DFT results

Formula, Symmetry, Theory, r2SCAN-based critical temperature within the isotropic Migdal–Eliashberg formalism [K]
HfSn2, P6222, isotropic Eliashberg theory in r2SCAN, 0.0
GaGe2Pd8, "C2/m, No. 12", isotropic Eliashberg theory in r2SCAN, 0.4